Computed values

HSE06 predicts that interstitial F near the interface of amorphous Al2O3 on amorphous InGaZn4O7 (3.7 Å into the amorphous Al2O3 from interface 1, bonded to 1 Al at charge +1, bonded to 2 Al at charge -1) (remark: one site in one model; a metastable level; the glass itself may hold the carrier; this method missed its lab check) has a vertical transition level relative to the a-InGaZn4O7 valence band maximum, q = 0 → -1 of 2.24 eV, a relaxation energy after the vertical transition from charge 0 to -1 of 1.67 eV and a mass-weighted distortion ΔQ (0/-1) of 3.0 amu^½ Å.